First-principles data

tetragonal LaYBiO₂ (I4mm, tetragonal) / r2SCAN meta-GGA / field gradient Vzz (Bi): -79.1 ×10²¹ V/m² / field gradient's asymmetry (Bi): 0.00 / quadrupole coupling size (Bi): 807 MHz / highest NQR line (Bi): 135 MHz / field gradient Vzz (O): -1.20 ×10²¹ V/m² / field gradient's asymmetry (O): 0.30
Mg5Al2 (C2/m) / r2SCAN meta-GGA / field gradient Vzz (Al): 0.69 ×10²¹ V/m² / field gradient's asymmetry (Al): 0.43 / quadrupole coupling size (Al): 2.45 MHz / highest NQR line (Al): 0.710 MHz
orthorhombic CaYAgTe₃ (Cmcm, orthorhombic) / r2SCAN+rVV10 / field gradient Vzz (Ag): 2.74 ×10²¹ V/m² / field gradient's asymmetry (Ag): 0.15 / field gradient Vzz (Ca): -1.21 ×10²¹ V/m² / field gradient's asymmetry (Ca): 0.26 / quadrupole coupling size (Ca): 1.20 MHz / highest NQR line (Ca): 0.254 MHz
Ba2CaV2Si4O14 (P1) / r2SCAN+U / field gradient Vzz (Ca): -4.17 ×10²¹ V/m² / field gradient's asymmetry (Ca): 0.84 / quadrupole coupling size (Ca): 4.11 MHz / highest NQR line (Ca): 0.814 MHz
tetragonal CaCuZnSn₂ (I4̄m2, tetragonal) / r2SCAN meta-GGA / field gradient Vzz (Sn): 8.18 ×10²¹ V/m² / field gradient's asymmetry (Sn): 0.23
rhombohedral Zr₄CN₃ (R3̄m, rhombohedral) / r2SCAN meta-GGA / field gradient Vzz (C): 0.26 ×10²¹ V/m² / field gradient's asymmetry (C): 0.00
ZnMnIn2F6 (Fm-3m) / r2SCAN+U / field gradient Vzz (Zn): 0.005 ×10²¹ V/m² / field gradient's asymmetry (Zn): 0.00 / quadrupole coupling size (Zn): 0.015 MHz / highest NQR line (Zn): 0.004 MHz / field gradient Vzz (Mn): 0.011 ×10²¹ V/m² / field gradient's asymmetry (Mn): 0.00
tetragonal CsTl₂CdCl₅ (I4/mcm, tetragonal) / r2SCAN+rVV10 / field gradient Vzz (Cs): -1.62 ×10²¹ V/m² / field gradient's asymmetry (Cs): 0.00 / quadrupole coupling size (Cs): 0.134 MHz / highest NQR line (Cs): 0.029 MHz / field gradient Vzz (Tl): -7.97 ×10²¹ V/m² / field gradient's asymmetry (Tl): 0.41
monoclinic V₈GaC₄ (C2/m, monoclinic) / r2SCAN meta-GGA / field gradient Vzz (Ga): 7.88 ×10²¹ V/m² / field gradient's asymmetry (Ga): 0.40 / quadrupole coupling size (Ga): 32.6 MHz / highest NQR line (Ga): 16.7 MHz
orthorhombic ordered Ag₂Te₀.₅Se₀.₅ (Amm2, orthorhombic) / r2SCAN meta-GGA / field gradient Vzz (Ag): 3.97 ×10²¹ V/m² / field gradient's asymmetry (Ag): 0.20 / field gradient Vzz (Te): -6.45 ×10²¹ V/m² / field gradient's asymmetry (Te): 0.23 / field gradient Vzz (Se): 7.41 ×10²¹ V/m² / field gradient's asymmetry (Se): 1
CaPt6B3 (Cm) / r2SCAN meta-GGA / field gradient Vzz (Ca): 1.74 ×10²¹ V/m² / field gradient's asymmetry (Ca): 0.47 / quadrupole coupling size (Ca): 1.71 MHz / highest NQR line (Ca): 0.359 MHz
Sc2NiZn (P4/mmm) / r2SCAN meta-GGA / field gradient Vzz (Sc): 0.72 ×10²¹ V/m² / field gradient's asymmetry (Sc): 0.09 / quadrupole coupling size (Sc): 3.85 MHz / highest NQR line (Sc): 0.824 MHz / field gradient Vzz (Ni): 0.98 ×10²¹ V/m² / field gradient's asymmetry (Ni): 0.00